Calculated properties

Within HSE06//r²SCAN+rVV10, F-substituted β-Si3N4(0001) (rearranged, initially clean, 2.7 N replaced per nm², 3 F per replaced N) (1.50 nm² surface cell) (remark: a rebuilt layer, which a real surface needn't reach; this coverage is unstable against its neighbours, or a lower structure was missed) is found to have a shift of the vacuum level from the unmodified surface (against the potential deep in the slab) of 0.93 eV.
Within rev-vdW-DF2//r²SCAN+rVV10, TiO2 (anatase) (101) surface, clean before treatment, with O loss of 0.9 atoms/nm² compensated by 2 Br per lost O (1.16 nm² surface cell) is found to have a shift of the vacuum level from the unmodified surface (against the potential deep in the slab) of 0.42 eV.
Within rev-vdW-DF2//r²SCAN+rVV10, Si(110), each top Si atom capped by one H, after adsorption of 9.6 H nm⁻² (1.25 nm² surface cell) (remark: a rebuilt layer, which a real surface needn't reach; r2SCAN+rVV10 missed its lab check on level shifts) is found to have a shift of the vacuum level from the unmodified surface (against the potential deep in the slab) of 0.05 eV.
Within rev-vdW-DF2//r²SCAN+rVV10, HCl-modified wurtzite ZnO(10-10) (0.7 molecules/nm² adsorbed on the clean surface) (1.34 nm² surface cell) is found to have a shift of the vacuum level from the unmodified surface (against the potential deep in the slab) of 0.09 eV.
Within RPBE//r²SCAN+rVV10, initially bare bixbyite In2O3(111), after replacing 1.7 O per nm² by S (1.78 nm² surface cell) is found to have a shift of the vacuum level from the unmodified surface (against the potential deep in the slab) of 0.30 eV.
hydroxylated m-HfO2(001) (7.6 bridging OH/nm²) after adsorption of 7.6 HF/nm² (1.05 nm² surface cell) was studied in HSE06//r²SCAN+rVV10 (remark: a rebuilt layer, which a real surface needn't reach), where its shift of the vacuum level from the unmodified surface (against the potential deep in the slab) equals -0.29 eV.
Within r²SCAN+rVV10, AlN(10-10), with one OH on each top Al and one H on each top N, after adsorbing 2.2 HF per nm² (0.93 nm² surface cell) (remark: a rebuilt layer, which a real surface needn't reach; the starting surface has a lower form) is found to have a shift of the vacuum level from the unmodified surface (against the potential deep in the slab) of -0.86 eV.
Within rev-vdW-DF2//r²SCAN+rVV10, HF/Ge(100) at a coverage of 4.7 HF per nm², starting from the clean p(2×2) buckled-dimer surface (1.28 nm² surface cell) (remark: a rebuilt layer, which a real surface needn't reach; r2SCAN+rVV10 missed its lab check on level shifts) is found to have a shift of the vacuum level from the unmodified surface (against the potential deep in the slab) of 0.60 eV.
a rearranged form of amorphous SiO2 with free OH, after adsorbing 2.8 HCl per nm² (1.45 nm² cell) was studied in r²SCAN+rVV10 (remark: a rebuilt layer, which a real surface needn't reach; one patch of a glass that a learned potential made), where its shift of the vacuum level from the unmodified surface (against the potential deep in the slab) equals 0.44 eV.
Within HSE06//r²SCAN+rVV10, HF-covered InP(110) (4.1 HF/nm², initially bare) (1.47 nm² surface cell) (remark: a rebuilt layer, which a real surface needn't reach; r2SCAN+rVV10 missed its lab check on level shifts) is found to have a shift of the vacuum level from the unmodified surface (against the potential deep in the slab) of 0.18 eV.
Within HSE06//r²SCAN+rVV10, a MoS2 nanosheet one layer thick, carrying 2.9 Cl adatoms per square nanometre (1.40 nm² surface cell) (remark: a rebuilt layer, which a real surface needn't reach; this coverage is unstable against its neighbours, or a lower structure was missed) is found to have a shift of the vacuum level from the unmodified surface (against the potential deep in the slab) of 0.60 eV.
hydroxylated α-Al2O3(0001), with 15.3 bridging OH per nm², after replacing 5.1 OH per nm² by F (1.37 nm² cell) was studied in HSE06//r²SCAN+rVV10, where its shift of the vacuum level from the unmodified surface (against the potential deep in the slab) equals 1.20 eV.